DFT results

## GaLaNi2 (No. 194)
PBEsol results
phonon-limited resistivity at 300 K: 28.6 μΩ cm

## Rh2RuTi (No. 123), with the lattice vectors of TiRuNi2
r2SCAN results
phonon-limited resistivity at 300 K: 12.1 μΩ cm

## SbTaTi2 (No. 123)
r2SCAN results
phonon-limited resistivity at 300 K: 24.7 μΩ cm

## Al3TaTi2 (No. 47)
r2SCAN results
phonon-limited resistivity at 300 K: 19.9 μΩ cm